DFT results

HSEsol gives Cu2AsCl (P3m1) a calculated band gap of 0.00 eV. HSE06 hybrid DFT gives Nb₄VN₅ (C2/m) (remark: not the ground state) a calculated band gap of 0.00 eV. HSE03 gives In4GaAlAs6 (P3m1) a calculated band gap of 0.41 eV. HSE06 hybrid DFT gives Sr₃Hf₂SnO₉ (P4/mmm) a calculated band gap of 4.63 eV. vdW-DF-C09 gives ScCu₂GaO₄ (P2/m) a calculated band gap of 1.47 eV. GLLB-SC gives K₄BeP₂ (R3̄m) a calculated band gap of 3.50 eV. When MgF2 (P42/mnm) is measured, the band gap is 12.0 eV. HSE06 hybrid DFT predicts that fluorite-type MgF₂ has a calculated band gap of 8.61 eV. r2SCAN+SOC gives PbHgSTe (P4/mmm) a calculated band gap of 0.00 eV.